Calculated properties

optB88-vdW//r2SCAN+rVV10 run on clean (0001) facet of Ru, reaction Hf(NMe2)4 → C8H23HfN4* + H* (by C-H scission; Hf(NMe2)4 = tetrakis(dimethylamido)hafnium) at a full inhibitor layer of 1-octanethiol (bound by OctSH → C8H17S* + ½ H2; 5.7 per nm²), 1.57 nm² surface unit cell (remark: not checked against measurements; a structure isn't fully relaxed; from a constrained structure, not a true saddle; the inhibitors move aside, over an unknown barrier) finished: transition-state energy relative to the separated reactants = 5.57 eV, activation barrier from the adsorbed state = 6.27 eV, ΔE‡ shift of the TS level by the inhibitor (inhibited − uninhibited, best site on each) = 8.30 eV
transition-state theory on optB88-vdW//r2SCAN+rVV10 (no better than guessing on published processes) run on clean Ru(0001) compared with amorphous SiO2 with an OH density of 4.1 nm⁻², initial uptake of bis(1-dimethylamino-2-propoxo)copper with no inhibitor, precursor pressure of 10 Pa (remark: r2SCAN+rVV10 missed its lab check on sticking probabilities; first steps on ideal surfaces, not a film's selectivity; one patch of a glass that a learned potential made; the slab has a lower form; this approach missed its lab check on selectivity; uptake on Ru(0001) may be too high) finished: log10 of the ratio of the uptake rate on Ru(0001) to that on SiO2 at 150 °C = 0.0, log10 of the ratio of the uptake rate on Ru(0001) to that on SiO2 at 250 °C = 0.0, log10 of the ratio of the uptake rate on Ru(0001) to that on SiO2 at 350 °C = 0.0
rev-vdW-DF2//r2SCAN+rVV10 run on amorphous MoO3 with an OH density of 4.1 nm⁻², as a model of native Mo oxide, reaction [C5H4N]H* + HfCl4 → [C5H4N]HfCl3* + HCl at a full inhibitor layer of pyridine (bound by pyridine → C5H4N* + H*; 2.0 per nm²), 1.46 nm² surface unit cell (remark: not checked against measurements; from a constrained structure, not a true saddle; one patch of a glass that a learned potential made) finished: transition-state energy relative to the separated reactants = 0.13 eV
transition-state theory on rev-vdW-DF2//r2SCAN+rVV10 run on model native oxide of Cu: Cu2O(100), bridging OH coverage 5.6 per nm², HfCl4 adsorbed on a full inhibitor layer of 3-hexyne (bound by hexyne + H* → C6H11*; 2.8 per nm²), 1.43 nm² surface unit cell (remark: not checked against measurements; it binds more strongly between the inhibitors; with estimated vibrations) finished: Arrhenius E_des for intact molecular desorption at 250 °C = 0.85 eV, common logarithm of k_des in s⁻¹ for the molecularly adsorbed species leaving intact at 150 °C = 8.0, common logarithm of k_des in s⁻¹ for the molecularly adsorbed species leaving intact at 250 °C = 10.0, common logarithm of k_des in s⁻¹ for the molecularly adsorbed species leaving intact at 350 °C = 11.3